{"formula": "clean (111) surface of iridium", "case": "band of the Mo-O stretch of O bonded to Ir and Mo (one mode per cell) at the reacting site after the step MoO2Cl* → MoO2* + Cl* (earlier: MoO2Cl2 dissociates at its bond to Cl), 1.0 nm² cell", "xc": "r2SCAN+rVV10", "remark": "such values missed their lab check in r2SCAN+rVV10; the product may have lower forms", "harmonic wavenumber [cm^-1]": 768}
{"formula": "orthorhombic hafnia", "sg": "Pca2_1", "case": "nitrogen substituting for oxygen neighboring titanium substituting for hafnium, charge +1, at a 3-fold site of O, C1 symmetry, local vibrational mode: the only one, mainly a stretch of O-N", "xc": "DFT (r2SCAN)", "remark": "its lab check passed, but had no case like this; may lie within the host's longitudinal optical band", "harmonic wavenumber [cm^-1]": 821, "harmonic vibrational frequency with the defect's ¹⁴N replaced by ¹⁵N [cm^-1]": 808, "harmonic vibrational frequency with ¹⁸O substituted for ¹⁶O at an O site 1.51 Å from the defect N atom [cm^-1]": 806}
{"formula": "zinc oxide", "case": "nitrogen substituting for oxygen neighboring sodium substituting for zinc, charge +4, C1 symmetry, local vibrational mode: the highest of 5 found about its light atoms, mainly a stretch of O-N", "xc": "HSE06 at r2SCAN's lattice", "remark": "its lab check passed, but had no case like this; further local modes may be missing", "harmonic wavenumber [cm^-1]": 1474}
{"formula": "β-Si3N4(0001) with 6.0 NH2 and 6.0 NH per nm²", "case": "band of the antisymmetric deformation of CH3 bonded to C (mixed with the bend of CH bonded to two C and Ru; 3 modes per cell) at the reacting site after the step N-H* + Ru(EtCp)(dmpd) → N-Ru(EtCp)* + Hdmpd (dmpd = 2,4-dimethylpentadienyl), 1.5 nm² cell", "xc": "DFT-PBEsol", "remark": "such values missed their lab check in r2SCAN+rVV10; the product may have lower forms", "harmonic vibrational frequency (intensity-weighted average) [cm^-1]": 1434}
{"formula": "OH-terminated α-cristobalite SiO2(101) with 4.9 single Si-OH groups per nm²", "case": "band of the rock of CH3 bonded to Si (the highest in wavenumber of 3 such; 3 modes per cell) at the reacting site before the step O-SiMe3* + MgCp2 → O-Mg(C5H5)* + Si(C5H5)Me3 (earlier: SiMe3(NMe2) binds at O-H and loses NMe2 as HNMe2), 1.6 nm² cell", "xc": "rev-vdW-DF2", "remark": "such values missed their lab check in r2SCAN+rVV10", "harmonic vibrational frequency (intensity-weighted average) [cm^-1]": 839}
{"formula": "cubic yttria", "case": "hafnium substituting for yttrium neighboring nitrogen substituting for oxygen, charge 0, C1 symmetry, local vibrational mode: the only one", "xc": "RPBE at r2SCAN's lattice", "remark": "its lab check passed, but had no case like this", "harmonic wavenumber [cm^-1]": 695}
{"formula": "NH2/H-terminated Si(100)-(2×1) (one of each per dimer, all NH2 on the same side of the dimer row)", "case": "band of the C-C stretch of CH3 bonded to C (mixed with the N-C stretch of CH2 bonded to C and N; the lower in wavenumber of 2 such; 2 modes per cell) at the reacting site after the step N-H* + Hf(NEtMe)4 → N-Hf(NEtMe)3* + HNEtMe, 1.2 nm² cell", "xc": "rev-vdW-DF2", "remark": "the product may have lower forms", "harmonic vibrational frequency (intensity-weighted average) [cm^-1]": 862}
{"formula": "bare W(110)", "case": "band of the symmetric W-N stretch of N bonded to two C and two W (mixed with the motion of the slab's own bonds; one mode per cell) at the reacting site after the step SiMe3(NMe2) → SiMe3* + NMe2*, 1.1 nm² cell", "xc": "r2SCAN+rVV10", "remark": "such values missed their lab check in r2SCAN+rVV10; the product may have lower forms", "harmonic wavenumber [cm^-1]": 307, "harmonic vibrational frequency upon H-to-D isotopic substitution [cm^-1]": 283}
{"formula": "AlN(10-10), with one NH2 on each top Al and one H on each top N", "case": "loss peak (mostly the scissor of NH2 bonded to Al) in the infrared difference spectrum (after less before, reacting groups only, field normal to the surface, 20 cm-1 line width) of the step N-H* + N-Hf(NH2)3* → (N)2Hf(NH2)2* + NH3 (earlier: HfCl4 binds at N-H and loses Cl as HCl, then NH3 replaces the grafted group's Cl with NH2, releasing HCl (three times)), 0.9 nm² cell", "xc": "r2SCAN+rVV10", "remark": "the product may have lower forms", "harmonic wavenumber [cm^-1]": 1588}
{"formula": "zinc-blende InP", "sg": "F-43m", "case": "Be on In's site next to P on In's site, charge +1, Cs symmetry, local vibrational mode: the 2nd highest of 14 found about its light atoms", "xc": "DFT (r2SCAN)", "remark": "further local modes may be missing; the cell may be too small", "harmonic wavenumber [cm^-1]": 461, "ω_harm (64-site cell, 1 k-point) [cm^-1]": 471}
{"formula": "gallium nitride", "case": "boron substituting for gallium neighboring cadmium substituting for gallium, charge -1, C1 symmetry, local vibrational mode: the 2nd highest of 7", "xc": "HSE06 at r2SCAN's lattice", "remark": "may lie within the host's longitudinal optical band", "harmonic wavenumber [cm^-1]": 776}
{"formula": "clean (110) surface of molybdenum", "case": "band of the antisymmetric C-H stretch of CH3 bonded to C (4 modes per cell) at the reacting site after the step Ru(dmbd)(CO)3 → Ru(dmbd)(CO)2* + CO* (dmbd = 2,3-dimethylbutadiene), 1.1 nm² cell", "xc": "r2SCAN+rVV10", "remark": "such values missed their lab check in r2SCAN+rVV10; the product may have lower forms", "harmonic vibrational frequency (intensity-weighted average) [cm^-1]": 3061, "band position with Morse anharmonic correction [cm^-1]": 2933, "harmonic vibrational frequency upon H-to-D isotopic substitution [cm^-1]": 2265}
{"formula": "HfZrO4", "sg": "Pc", "case": "interstitial O next to interstitial O, polar orthorhombic phase, Hf and Zr in alternate (001) planes, charge 0, at a 3-fold site of O, C1 symmetry, local vibrational mode: the highest of 2, mainly a stretch of O-O", "xc": "RPBE at r2SCAN's lattice", "remark": "its lab check passed, but had no case like this; the structure may be metastable in r2SCAN", "harmonic wavenumber [cm^-1]": 896}
{"formula": "diamond-cubic Ge", "sg": "Fd-3m", "case": "Sn on Ge's site next to interstitial Li, at the measured lattice, charge +1, C2v symmetry, local vibrational mode: the 3rd highest of 3", "xc": "hybrid DFT (HSE06)", "ω_harm (64-site cell, 1 k-point) [cm^-1]": 348}
{"formula": "hydroxylated α-Al2O3(0001), with 15.3 bridging OH per nm²", "case": "band of the Mo-F stretch of F bonded to Mo (the higher in wavenumber of 2 such; one mode per cell) at the reacting site before the step O-H* + O-MoF5* → (O)2MoF4* + HF (earlier: MoF6 binds at O-H and loses F as HF), 1.4 nm² cell", "xc": "DFT-PBEsol", "remark": "such values missed their lab check in r2SCAN+rVV10", "harmonic wavenumber [cm^-1]": 663}
{"formula": "cadmium telluride", "case": "silver substituting for cadmium neighboring sodium substituting for cadmium, charge 0, Cs symmetry, local vibrational mode: the highest of 4 found about its light atoms", "xc": "DFT (r2SCAN)", "remark": "may lie within the host's longitudinal optical band", "harmonic wavenumber [cm^-1]": 168, "ω_harm (64-site cell, 1 k-point) [cm^-1]": 168}
{"formula": "Si0.5Ge0.5(100) with OH at each dimer's Si site and H at its Ge site, arranged on alternate sides of the dimer row", "case": "band of the symmetric Hf-Cl stretch of Cl bonded to Hf (one mode per cell) at the reacting site after the step O-H* + HfCl4 → O-HfCl3* + HCl, 1.2 nm² cell", "xc": "DFT-PBEsol", "remark": "one random arrangement of the alloy; the product may have lower forms", "harmonic wavenumber [cm^-1]": 361}
{"formula": "hexagonal La2O3", "sg": "P-3m1", "case": "Y on La's site next to interstitial H, charge -1, Cs symmetry, local vibrational mode: the 4th highest of 4, mostly of atoms other than the defect's H", "xc": "DFT (r2SCAN)", "remark": "its lab check passed, but had no case like this; may lie within the host's longitudinal optical band", "harmonic wavenumber [cm^-1]": 562}
{"formula": "hydroxylated (001) face of monoclinic-phase ZrO2 with bridge-bonded OH at an areal density of 7.5 nm⁻²", "case": "band of the O-H stretch of weakly hydrogen-bonded OH bonded to two Zr (2 modes per cell) at the reacting site after the step O-H* + HfCl4 → O-HfCl3* + HCl, 1.1 nm² cell", "xc": "DFT-PBEsol", "remark": "such values missed their lab check in r2SCAN+rVV10; the product may have lower forms", "harmonic vibrational frequency (intensity-weighted average) [cm^-1]": 3578}
{"formula": "cubic diamond (carbon)", "case": "substitutional tin impurity neighboring the carbon self-interstitial, charge +1, Cs symmetry, local vibrational mode: the 3rd highest of 4 found about its light atoms, mostly of atoms other than the defect's C", "xc": "RPBE at r2SCAN's lattice", "remark": "the defect has a further local mode, which wasn't calculated", "harmonic wavenumber [cm^-1]": 1413}
{"formula": "bromellite (beryllium oxide)", "case": "oxygen vacancy defect neighboring an interstitial hydrogen atom, charge -3, C1 symmetry, local vibrational mode: the 3rd highest of 3, a bend or wag of H across its bonds to Be and Be", "xc": "PBEsol at r2SCAN's lattice", "ω_harm (104-site cell, 1 k-point) [cm^-1]": 1149}
{"formula": "OH/4H-SiC(0001) (1 ML, Si on-top sites)", "case": "band of the O-H stretch of weakly hydrogen-bonded OH bonded to Hf and Si (one mode per cell) at the reacting site after the step O-H* + HfCl4 → O-HfCl3* + HCl, 1.0 nm² cell", "xc": "rev-vdW-DF2", "remark": "an idealized termination; the product may have lower forms", "harmonic wavenumber [cm^-1]": 3446}
{"formula": "Ru(0001), with a quarter layer of O in hcp hollows (2×2)", "case": "band of the C-H stretch of CH3 bonded to three Ru (the lower in wavenumber of 2 such; one mode per cell) at the reacting site after the step AlMe3 → AlMe2* + Me*, 1.0 nm² cell", "xc": "r2SCAN+rVV10", "remark": "such values missed their lab check in r2SCAN+rVV10; the product may have lower forms", "harmonic wavenumber [cm^-1]": 2571, "band position with Morse anharmonic correction [cm^-1]": 2438, "harmonic vibrational frequency upon H-to-D isotopic substitution [cm^-1]": 1872}
{"formula": "gallium phosphide", "case": "magnesium substituting for gallium neighboring nitrogen substituting for phosphorus, charge -1, C3v symmetry, local vibrational mode: the 2nd highest of 3, mainly a stretch of Mg-N", "xc": "DFT (r2SCAN)", "harmonic wavenumber [cm^-1]": 500, "ω_harm (64-site cell, 1 k-point) [cm^-1]": 507, "harmonic vibrational frequency with the defect's ¹⁴N replaced by ¹⁵N [cm^-1]": 486, "harmonic mode frequency ω (defect Mg as ²⁶Mg instead of ²⁴Mg) [cm^-1]": 497}